Computed values

* the gas-phase dissociation Cu(acac)(OH2)⁺ → Cu(acac) + H2O⁺, acac: acetylacetonato: ωB97M-V//ωB97X-D3(BJ) (remark: not checked against measurements; the double hybrid and the other functionals disagree; a structure keeps a stray imaginary mode) dissociation energy at 0 K 6.41 eV
* gas-phase reaction Fe(OH)⁻ → Fe⁻ + OH: ωB97M-V//ωB97X-D3(BJ) (remark: not checked against measurements; unsure, as CCSD(T) disagrees) dissociation energy at 0 K 4.42 eV
* gas-phase dissociation Sn(NMe2)4⁺ → Sn(NMe2)3⁺ + NMe2: ωB97M-V//ωB97X-D3(BJ) (remark: not checked against measurements) dissociation energy at 0 K 1.63 eV
* the gas-phase dissociation Nb(NtBu)(OH)3⁻ → Nb(OH)3⁻ + NtBu: ωB97M-V//ωB97X-D3(BJ) (remark: not checked against measurements) dissociation energy at 0 K 5.23 eV
* anion dissociation (SnHBr3⁻ → SnHBr2 + Br⁻, gas phase): ωB97M-V//ωB97X-D3(BJ) (remark: not checked against measurements) dissociation energy at 0 K 1.89 eV
* anion dissociation (SiBr3I⁻ → SiBr2I + Br⁻, gas phase): ωB97M-V//ωB97X-D3(BJ) (remark: not checked against measurements) dissociation energy at 0 K 1.90 eV
* the gas-phase dissociation TaF4(SMe)⁺ → TaF3(SMe)⁺ + F: ωB97M-V//ωB97X-D3(BJ) (remark: not checked against measurements) dissociation energy at 0 K 3.64 eV
* gas-phase dissociation GaMe2(SH)⁺ → GaMe2⁺ + SH: ωB97M-V//ωB97X-D3(BJ) (remark: not checked against measurements) dissociation energy at 0 K 0.75 eV
* removal of one neutral bromine atom from gaseous InH2Br⁻ to leave InH2⁻: ωB97M-V//ωB97X-D3(BJ) (remark: not checked against measurements) dissociation energy at 0 K 3.37 eV
* removal of one neutral bromine atom from gaseous SiBr2I⁻ to leave SiBrI⁻: ωB97M-V//ωB97X-D3(BJ) (remark: not checked against measurements) dissociation energy at 0 K 3.78 eV
* the gas-phase dissociation ScBr2(NH2)⁺ → ScBr2 + NH2⁺: ωB97M-V//ωB97X-D3(BJ) (remark: not checked against measurements; unsure, as CCSD(T) disagrees) dissociation energy at 0 K 5.94 eV
* gas-phase dissociation TiCp2Cl2⁻ → TiCp2Cl⁻ + Cl: ωB97M-V//ωB97X-D3(BJ) (remark: not checked against measurements) dissociation energy at 0 K 4.20 eV